Calculations on CaGaNO (Pca2<sub>1</sub>, No. 29) with PBEsol (remark: doubtful) yield a R(589 nm) of 16.37 % and a k (589 nm) of 0.086.
With SevenNet-l3i5 (machine-learned potential), we obtain for ScGaBr<sub>6</sub> (Fm-3m, No. 225) a lowest optical-branch frequency at the BZ center (negative for an imaginary mode) of -56.09 cm⁻¹.